Crystal & Symmetry & Case & Theory & Remark & Result \\
\hline
Al & Fm$\bar{3}$m & Mo randomly substituted for Al, 5.8 defects per 100 lattice sites & r2SCAN on PBEsol geometries & - & rough share of the projected density of states at the Fermi level (on Al) 55 %; rough share of the projected density of states at the Fermi level (on Mo) 46 % \\
CuAl2 & I4/mcm & randomly placed Ni atoms on Cu sites, 6.2 per 100 lattice sites, or 19% of the Cu sites & r2SCAN on PBEsol geometries & - & rough share of the projected density of states at the Fermi level (on Cu) 40 %; rough share of the projected density of states at the Fermi level (on Al) 40 %; rough share of the projected density of states at the Fermi level (on Ni) 20 % \\
amorphous Co$_{20}$Si$_{80}$ (a-Co$_{20}$Si$_{80}$) & - & MQ structure, ferromagnetic initial magnetization & DFT-PBEsol & not fully relaxed; a learned potential made the glass & rough share of the projected density of states at the Fermi level (on Co) 61 %; rough share of the projected density of states at the Fermi level (on Si) 39 % \\